Crystal & System & Functional & Remark & Result \\
\hline
clean (100) surface of copper & reaction [C6H6N]* + MoCl5 → Cl* + [C6H6N]MoCl4* at a full inhibitor layer of aniline (bound by aniline → C6H6N* + ½ H2; 3.9 per nm²), slab cell with a surface area of 1.01 nm² & r2SCAN+rVV10 & not checked against measurements & reaction energy (from the separated reactants to the adsorbed products) -2.14 eV \\
clean (0001) surface of ruthenium & reaction Ru(tmm)(CO)3 → Ru(tmm)(CO)2* + CO* (Ru(tmm)(CO)3 = tricarbonyl(trimethylenemethane)ruthenium) at a full inhibitor layer of FC6H4NH2 (bound by FC6H4NH2 → C6H5NF* + ½ H2; 2.5 per nm²), surface cell area 1.57 nm², p = 10 Pa & transition-state theory on optB88-vdW//r2SCAN+rVV10 & not checked against measurements; from a constrained structure, not a true saddle; the inhibitors move aside, over an unknown barrier; the top may be a constrained point on the way into the layer; with estimated vibrations & log10 of the rate constant of the reaction from the adsorbed state in s⁻¹ (250 °C) -3.2 \\
clean (100)-oriented TiN surface & reaction MoCl5 → MoCl4* + Cl* at a full inhibitor layer of acetone (bound by acetone → C3H5O* + ½ H2; 3.4 per nm²), surface cell area 1.78 nm², p = 10 Pa & transition-state theory on rev-vdW-DF2//r2SCAN+rVV10 & not checked against measurements; from a constrained structure, not a true saddle; with estimated vibrations & log10 of the reverse rate constant in s⁻¹ (400 °C) 9.1; log10 of the reaction probability per collision (400 °C) 0.0 \\
bare W(110) & dichlorobis(cyclopentadienyl)hafnium adsorbed on a full inhibitor layer of aniline (bound by aniline → C6H6N* + ½ H2; 2.7 per nm²), 1.48 nm² cell & r2SCAN+rVV10 & not checked against measurements & molecular adsorption energy (negative if bound) -0.92 eV \\